AlGa₂As₃ (No. 119)
functional: r²SCAN+rVV10
heat of formation: -0.49 eV atom⁻¹

Ca2Pd2Sn (C2/c), (101) surface
functional: DFT-r2SCAN
vacuum work function: 3.45 eV

SrSnAs₂O₈ (No. 12)
functional: DFT-HSE06
heat of formation: -1.78 eV atom⁻¹

Tm₄BS₃ (No. 166)
functional: DFT-PBEsol
density: 8.57 g/cm3
ΔE vs. competing phases: 121 meV/atom
density of states at the Fermi energy: 0.54 per eV per atom

Ga₅Pd₃Er₂ (No. 36)
functional: r²SCAN with the coupling to phonons
electronic specific heat coefficient γ calculated with r2SCAN: 13.15 mJ/(mol K²)

Hf₂CP (No. 194)
functional: DFT-r2SCAN
modulus of rigidity: 138 GPa
Young's modulus of elasticity: 334 GPa

Ti4GeN2 (Cmcm)
functional: r²SCAN, with independent particles
film k at 248 nm: 1.89
Re(ñ) of the film at 248 nm: 2.24

CsSrI₃ (cesium strontium iodide) (No. 63)
functional: TASK
theoretical Eg: 5.73 eV

ZnMg₂S₃ (No. 36)
functional: DFT-r2SCAN
heat of formation: -1.42 eV atom⁻¹

W₁₃Ti₃(11-20) surface (No. 166)
functional: DFT-r2SCAN
surface formation energy: 3.23 J/m²

rock-salt gallium(II) telluride (No. 225)
functional: anisotropic Eliashberg theory in r²SCAN
anisotropic Migdal–Eliashberg critical temperature Tc calculated with r²SCAN: 3.4 K

ordered CaTe₀.₂₅Se₀.₇₅(10-11) surface (No. 160)
functional: DFT-r2SCAN
surface formation energy: 0.57 J/m²

Cu₂GeSe₂S (No. 44)
functional: DFT-r2SCAN
modulus of rigidity: 30 GPa
Young's modulus of elasticity: 79 GPa

CaY4Ge3O13 (P63)
functional: DFT-HSE06
theoretical smallest direct gap: 5.35 eV
theoretical band gap including spin-orbit coupling: 5.35 eV

OsHo₆O₁₂ (No. 148)
functional: Meep, on r²SCAN with the gap of HSE06
WGP ER (λ = 193 nm): 3.7 dB
WGP transmission T (λ = 193 nm): 78 %

AlPtPr (No. 189)
functional: r²SCAN with the coupling to phonons
electronic specific heat coefficient γ calculated with r2SCAN: 9.06 mJ/(mol K²)